First-principles data

| crystal | space group | method | remark | result | measured |
|---|---|---|---|---|---|
| Ba2Sn | Pnma | HSE | - | calculated minimum direct band gap 0.38 eV; density ρ 4.90 g/cm3; E$_{compound}$ − E$_{competing}$ phases -71 meV atom⁻¹ | - |
| KSbCl$_4$ | Ama2 | HSE | - | calculated minimum direct band gap 4.31 eV | - |
| NaSmC$_2$O$_6$ | R$\bar{3}$ | HSE | 4f levels left out | calculated minimum direct band gap 6.73 eV | - |
| NdSBr | P2$_1$/c | HSE | 4f levels left out | calculated minimum direct band gap 3.59 eV | - |
| Pb2SnF6 | P21/m | HSE | - | calculated minimum direct band gap 4.82 eV; calculated band gap with SOC 4.15 eV | - |
| RhBO3 | P63/m | r²SCAN | - | calculated minimum direct band gap 1.33 eV | - |
| KN3 | R-3m | HSE | - | calculated minimum direct band gap 6.07 eV | - |
| TaURb$_3$O$_7$ | Cmcm | HSE | - | calculated minimum direct band gap 3.71 eV; calculated band gap with SOC 3.57 eV | - |
| BaSi$_2$B$_2$O$_8$ | Pnma | r²SCAN | - | calculated minimum direct band gap 6.40 eV | - |
| AgZnGaS3 | Cm | r²SCAN | - | calculated minimum direct band gap 1.29 eV | - |
| Cs$_2$I$_3$Br | C2/m | r2SCAN+rVV10 | - | calculated minimum direct band gap 2.08 eV | - |
| spinel Cr$_2$HgO$_4$ | - | HSE | - | calculated minimum direct band gap 3.13 eV; density ρ 7.52 g/cm3 | density 7540 kg/m³ (cubic F) |
| AgCuNa$_4$As$_2$ | Pmma | HSE | - | calculated minimum direct band gap 1.26 eV | - |
| Al$_2$GaAsSe$_3$ | Cm | HSE | - | calculated minimum direct band gap 1.94 eV | - |
| WLi$_2$O$_4$ | R$\bar{3}$ | HSE | - | calculated minimum direct band gap 6.82 eV; calculated band gap with SOC 6.74 eV | optical gap 3.5 eV (indirect allowed Tauc fit, UV-Vis Kubelka-Munk Tauc plot) |
| ZnHoSbO | P4/nmm | r²SCAN | 4f levels left out | calculated minimum direct band gap 0.88 eV | - |